| Compound | Space group | Method | Result |
|---|---|---|---|
| CsGeBrF₂ | P2₁/m | r2SCAN+rVV10 | zz component of the F electric-field-gradient tensor in its principal axis system 10.6 ×10²¹ V/m²; asymmetry parameter η of the F EFG tensor 0.04 |
| CsCrI3 | Pbcn | r2SCAN+U+rVV10 | magnetic moment per atom 0.00 μB per atom |
| Mg₈Pd₂Pt | Immm | r²SCAN | average QTAIM charge of Mg 1.47 e; average QTAIM charge of Pd -3.63 e; average QTAIM charge of Pt -4.47 e |
| KTl2USe4 | P2/m | r2SCAN+rVV10 | electron effective mass along the b axis 3.1 m0; electron effective mass me* at 3° from the (001) normal 27 m0; effective electron mass at 3° to the a direction 41 m0 |
| NaZnZr₂F₁₁ | C2/m | r²SCAN | number of 3d electrons per zinc atom in filled states 10; DOS-weighted average of E − E_VBM over occupied Zn 3d states -2.17 eV; number of 4d electrons per zirconium atom in filled states 1.5; DOS-weighted average of E − E_VBM over occupied Zr 4d states -3.23 eV; number of 2p electrons per fluorine atom in filled states 5.6; DOS-weighted average of E − E_VBM over occupied F 2p states -2.07 eV |
| CsAgRhF₆ | P312 | HSE06 | calculated minimum vertical gap between the valence and conduction bands 1.65 eV |
| C₆H₅N₃OS | P2₁ | r2SCAN+rVV10 | zz component of the O electric-field-gradient tensor in its principal axis system -16.4 ×10²¹ V/m²; asymmetry parameter η of the O EFG tensor 0.13; O quadrupolar coupling magnitude 10.1 MHz; highest nuclear quadrupole resonance frequency of oxygen 3.03 MHz; zz component of the S electric-field-gradient tensor in its principal axis system 21.1 ×10²¹ V/m²; asymmetry parameter η of the S EFG tensor 0.67 |
| D019 Fe₃Ge | - | r²SCAN | g(EF) 0.53 per eV per atom |
| CrTeSe₄ | P2/m | r2SCAN+rVV10 | average QTAIM charge of Cr 1.25 e; average QTAIM charge of Te 0.91 e; average QTAIM charge of Se -0.54 e |
| KV₃O₆(SeO₃)₂ | P6₃ | r²SCAN | modulus of rigidity 20.2 GPa; modulus of elasticity in tension 50.0 GPa; Poisson's coefficient ν 0.24; mass per unit volume 3.57 g/cc; bulk modulus B 25.8 GPa; universal elastic anisotropy index 1.2 |
| Y2V2O7 | P-1 | r2SCAN+U | electron DOS effective mass 5.0 m0; conduction band effective density of states Nc at 300 K 2.8e+20 cm⁻³; energy separation to the next conduction band of the same spin 0.01 eV; ΔE from CBM to opposite-spin CBM 0.48 eV; mh* 6.4 m0; hole DOS mass mdh 6.3 m0 |
| Ti₄CoPd₃ | P4/mmm | r²SCAN | zz component of the Co electric-field-gradient tensor in its principal axis system 0.99 ×10²¹ V/m²; asymmetry parameter η of the Co EFG tensor 0.00; Co quadrupolar coupling magnitude 10.1 MHz; highest nuclear quadrupole resonance frequency of cobalt 2.16 MHz |